{"formula": "TiNbAl2", "sg": "P4/mmm, No. 123", "xc": "MS1", "E_f [eV atom⁻¹]": -0.40}
{"formula": "NiSnSb", "sg": "F-43m", "xc": "SCAN", "V/N [Å3/atom]": 20.6}
{"formula": "MgSF", "sg": "C2/m, No. 12", "xc": "DFT-r2SCAN", "average first-shell bond length around the S site [Å]": 2.081}
{"formula": "ZrScRh10", "sg": "C2/m, No. 12", "xc": "DFT-PBEsol", "remark": "without LO-TO splitting", "maximum zone-center phonon frequency (no LO-TO splitting) [1/cm]": 254}